Calculated properties

CaF6MgRb2 (space group P4/mbm) was studied in r2SCAN meta-GGA, where its volumetric mass density equals 3.77 g/cm³, its ΔE vs. competing phases equals 30 meV per atom and its energy of cohesion equals 4.67 eV/atom.
Within r2SCAN meta-GGA, a (11-20) slab of Al9Co2Sr (space group P6/mmm) (nonmagnetic calculation) is found to have an electron work function of 4.06 eV.